- TaRuCuPt3 in R3m: HSE06 theoretical electronic band gap 0.00 eV
- (0 0 1) Ti2Rh surface in Cmcm, 6.5 Å thick film: HSE06 theoretical electronic band gap 0.00 eV; vs expt.: bulk Ti2Rh (phase not stated): band gap 0 eV (a metal, no gap)